When a surface Co atom (bonded to 9 Co, and to Mo of the adsorbate; level with the adsorbate-free surface's top heavy atom) beside reacted Mo(CO)6 (split into C5MoO5 (on Co) and CO (on Co)) on bare Co(0001) (coverage 1.19 per nm²) is calculated with r2SCAN ΔSCF on r2SCAN+rVV10 geometries (remark: its lab check passed, but had no case like this; other products may be lower; about the mean of a spin-split line), the Co 2p3/2 binding energy shift relative to the substrate peak is -0.02 eV, the initial-state term of ΔE_B(Co 2p3/2) relative to the substrate line is 0.05 eV and the final-state contribution to the Co 2p3/2 core-level shift relative to the substrate peak is -0.07 eV.